Calculated properties

With HSE06 on r²SCAN geometries, we obtain for an O atom (bonded to 1 In and 3 Zn; 3.18 Å from the defect) at interstitial H (charge +1; as a hydroxyl; nearest metals Zn at 2.3 Å, In at 2.7 Å, In at 2.7 Å, In at 2.8 Å and Zn at 3.0 Å) in non-crystalline InGaZnO4 formed by cooling at 3 kelvin per picosecond (remark: such values missed their lab check; a learned potential made the glass) a C_Q(¹⁷O) of -2.66 MHz.